ordered PtGe$_{0.25}$Si$_{0.75}$ (space group Pm); DFT (PBEsol); Pt-site bond length averaged over the 10 nearest neighbours 2.685 Å
ordered PtGe$_{0.125}$Si$_{0.875}$ (space group Pm); r2SCAN meta-GGA; Pt-site bond length averaged over the 10 nearest neighbours 2.691 Å
Pt$_{3}$PdGe$_{4}$ (space group Pm); DFT (PBE); Pt-site bond length averaged over the 10 nearest neighbours 2.773 Å
PdPtGeSi (space group Pm); DFT (PBEsol); Pt-site bond length averaged over the 10 nearest neighbours 2.697 Å
PtCo$_{3}$GeSi$_{3}$ (space group Pm); DFT (PBEsol); Pt-site bond length averaged over the 10 nearest neighbours 2.583 Å
Pt8Ge3Si5 (space group Cm); DFT (PBEsol); Pt-site bond length averaged over the 10 nearest neighbours 2.694 Å
PtZrGe$_{2}$Si$_{2}$ (space group C2); DFT (PBEsol); Pt-site bond length averaged over the 10 nearest neighbours 2.806 Å